{"formula": "BiK3O9Pa2", "sg": "Cmmm", "case": "neutral vacant oxygen site", "xc": "DFT (r2SCAN)", "change of the net moment by a vacancy [μB]": 0.00}
{"formula": "In2S4Te", "sg": "I4/m", "case": "neutral vacant tellurium site", "xc": "r²SCAN+rVV10", "change of the net moment by a vacancy [μB]": 0.00}
{"formula": "FeNiGa", "sg": "P-3m1", "case": "neutral Fe vacancy", "xc": "DFT (r2SCAN)", "change of the net moment by a vacancy [μB]": -1.76}
{"formula": "Ca7Cd2Se3S6", "sg": "P-3m1", "case": "neutral S vacancy", "xc": "r²SCAN+rVV10", "change of the net moment by a vacancy [μB]": 0.00}